DFT results

In3GaP4 in P-43m, no. 215 by SevenNet-0 (machine-learned potential) → GH 27.52 GPa, VRH-averaged elastic modulus E 71.46 GPa, elastic stiffness constant C11 91.01 GPa, elastic stiffness constant C12 43.02 GPa, elastic stiffness constant C44 30.16 GPa, Hill-averaged Poisson ratio 0.298
niobium germanium carbide (Nb2GeC) in P3m1, no. 156 by SevenNet-l3i5 (machine-learned potential) → GH 24.81 GPa, VRH-averaged elastic modulus E 69.42 GPa, elastic stiffness constant C11 138.8 GPa, elastic stiffness constant C12 66.50 GPa, elastic stiffness constant C13 113.9 GPa, elastic stiffness constant C33 281.6 GPa